First-principles data

crystal, case, method, remark, result
cleavage of the Al–O bond by aqueous F⁻ in the Al(OH)F(H2O)-OAl(OH)2(H2O) cluster model of Al2O3, "extra explicit waters: 3, etchant: 1 M, path: new group binds to the metal first", ωB97M-V/C-PCM//B3LYP-D4, "this method missed its lab check; the metal has fewer neighbors than in many solids, so may react far more easily than its film; the metal may hold too few waters; ωB97M-V's barriers on metals are below measured ones; forms with a further bridge, which can be much lower, were left out", Δ‡G at 25 °C (greatest increase from the reactants or any preceding local minimum) 22.9 kJ/mol; log10 of the Eyring rate constant per bond (s⁻¹) at 25 °C and 1 M etchant 8.8
"2,2,6,6-tetramethyl-3,5-heptanedione (enol) adsorbed on bare Cu2O(111)", 0.81 intact molecules per nm², r2SCAN+rVV10, "at best metastable, as a reacted form is lower in r2SCAN+rVV10", Bader net charge on the adsorbed molecule or its fragments -0.02 e; adsorption-induced vacuum level shift -1.28 eV